DFT results

PBEsol gives Al2GaN3 (P-3m1) a mean electron mass of 0.35 electron masses.
PBEsol gives Al2InSc4N7 (R3m) a mean electron mass of 0.45 electron masses.
r2SCAN+rVV10 gives NbScPb2O6 (P4/mmm) (remark: doubtful) a mean electron mass of 0.47 electron masses.
PBEsol gives Zn2AsN3 (Cmc21) a mean electron mass of 0.18 electron masses.